Within LC-ωPBE, a carbon dangling bond back-bonded to three silicon atoms near the interface of Al₂O₃ with the (0001) face of 4H-SiC (1.0 Å into the 4H-SiC from interface 2, the C face, (000-1), of 4H-SiC against Al2O3, total charge 0, reaction: among the atoms of C• + H2, a step that breaks C-H and Al-H and forms C-H, Al-H and Al-H) (remark: one path at one site in one model; the dangling bond's spin starts on another atom; an end point may not be fully relaxed; the path dips below its start; the same calculation in HSE06 missed its lab check) is found to have an energy of the initial state relative to the neutral dangling bond alone and H2 in the gas of 1.39 eV.
antipolar orthorhombic (Pbca) Hf0.5Zr0.5O2 with Cd on 9.38% of the cation sites and compensating vacancies on 4.69% of the O sites (stress-free, one quasi-random Zr15Hf14Cd3O61 cell) was studied in DFT-LDA (remark: not checked against measurements), where its calculated band gap (counting any defect levels) equals 3.14 eV.